Computed values

bare W(110), reaction HfCp2Cl2 → Hf(C5H5)2Cl* + Cl* (HfCp2Cl2 = dichlorobis(cyclopentadienyl)hafnium) at a full inhibitor layer of acetic acid (bound by AcOH → C2H3O2* + ½ H2; 7.4 per nm²), less one molecule per cell,, 1.48 nm² cell, gas at 10 Pa by transition-state theory on r²SCAN+rVV10 (remark: not checked against measurements; a product has no bond to the surface, and might desorb; from a constrained structure, not a true saddle; the inhibitors move aside, over an unknown barrier; with estimated vibrations) → log10 of the reverse rate constant in s⁻¹ at 250 °C 2.5